DFT results

| crystal | symmetry | system | method | magnetic moment [μB per atom] |
|---|---|---|---|---|
| Mn2AlAs(100) | P2_1, No. 4 | 4.7 Å film | r2SCAN meta-GGA | 1.65 |
| NiAg | P4/mmm, No. 123 | - | rSCAN | 0.18 |
| WCoIr | Imma | - | vdW-DF-cx | 0.30 |
| CrPS4 | C2/m, No. 12 | free-standing 2D crystal, 2 layers | HSE03 | 0.50 |